First-principles data

Crystal	Symmetry	Case	Method	Result
Ta₂Au	I4/mmm, tetragonal	-	DFT-r2SCAN	interband ε2 (3 eV) 15; interband ε2 (5 eV) 12
ScAgIn	P-6m2, hexagonal	-	DFT-r2SCAN	mean Bader basin volume (Sc) 13.1 Å³; mean Bader basin volume (Ag) 23.9 Å³; mean Bader basin volume (In) 25.5 Å³
Lu₅Ge₃C	P6₃/mcm, hexagonal	-	DFT-r2SCAN	theoretical band gap 0.00 eV
NaMgIrH₆	P-43m, cubic	-	DFT-HSE06	theoretical least direct gap 5.04 eV; theoretical band gap with spin-orbit coupling 4.66 eV; theoretical least direct gap with spin-orbit coupling 4.84 eV
CrPd₅Zn₂	Pbam, orthorhombic	-	DFT-r2SCAN	magnetic moment 0.00 μB/atom
Ni2CoSe2	Ibam	-	DFT-r2SCAN	nearest neighbours (Co–Se) 2.30 Å; nearest neighbours (Ni–Se) 2.30 Å
PdAuSn₂	P-3m1, trigonal	119Sn Mössbauer spectrum	DFT-r2SCAN	isomer shift against CaSnO3 or SnO2 (Sn) 2.06 mm/s; quadrupole splitting (Sn) -0.24 mm/s; field gradient Vzz (Sn) 2.84 ×10²¹ V/m²; field gradient's asymmetry (Sn) 0.00
NaAgSn₂Br₆	R3, rhombohedral	-	DFT-HSE06	theoretical band gap 3.05 eV
FeNi2P	Pnma	-	DFT-r2SCAN	magnetisation 0.81 T; spin polarisation at Fermi level -7 %
Li₂P₃	C2/m, monoclinic	-	DFT-r2SCAN	mean Bader charge (Li) 0.87 e; mean Bader charge (P) -0.58 e
Na2Ag2HfSe4	C2/m	-	r2SCAN shifted to the HSE06 gap	theoretical onset above band gap 0.14 eV; onset of direct absorption at 10 per μm 2.47 eV; direct absorption at 589 nm 3.6 per μm; efficiency of an ideal solar cell 0.5 μm thick by direct absorption 27.3 %
Ba₃GdFe₂O₉	P3m1, trigonal	-	r2SCAN+U	electrons per atom (filled shells, Ba 5p) 5.9; band centre from the valence band top (filled shells, Ba 5p) -11.53 eV; electrons per atom (filled shells, Gd 5d) 1.4; band centre from the valence band top (filled shells, Gd 5d) -3.38 eV; electrons per atom (filled shells, Gd 4f) 7.1; band centre from the valence band top (filled shells, Gd 4f) -2.76 eV
CoRh3Pt12	P4/mmm	-	DFT-r2SCAN	nearest neighbours (Co–Pt) 2.73 Å; nearest neighbours (Pt–Pt) 2.73 Å; nearest neighbours (Rh–Pt) 2.75 Å
Sr₂Ag₆Al₃	R-3c, rhombohedral	-	DFT-r2SCAN	mean Bader charge (Sr) 1.41 e; mean Bader charge (Ag) -0.92 e; mean Bader charge (Al) 0.89 e
Ca₂Mg₂Cu	Ibam, orthorhombic	-	DFT-r2SCAN	field gradient Vzz (Ca) -1.43 ×10²¹ V/m²; field gradient's asymmetry (Ca) 0.21; quadrupole coupling size (Ca) 1.41 MHz; highest NQR line (Ca) 0.300 MHz; field gradient Vzz (Mg) -0.58 ×10²¹ V/m²; field gradient's asymmetry (Mg) 0.20
TlBiCdBr₆	P-31c, trigonal	-	r2SCAN+rVV10	field gradient Vzz (Cd) -0.46 ×10²¹ V/m²; field gradient's asymmetry (Cd) 0.00; field gradient Vzz (Br) -20.1 ×10²¹ V/m²; field gradient's asymmetry (Br) 0.55; quadrupole coupling size (Br) 150 MHz; highest NQR line (Br) 78.9 MHz